First-principles data

compound & symmetry & theory & unit-cell edge length a [Å] & length of lattice vector c [Å] \\
\hline
ordered In$_{0.5}$Ga$_{0.25}$Al$_{0.25}$P & P3m1 & PBE & 4.044 & 13.35 \\